Simulation summary

We ran scalar-relativistic PBE0 on a neutral Ne atom interacting with a neutral Ta atom in vacuum (lowest-energy electronic solution found, head-on encounter, energy as E$_{CM}$) (remark: not checked against measurements) and found that its distance of closest approach at 1000 eV is 0.509 Å and its distance of closest approach at 3000 eV is 0.3489 Å.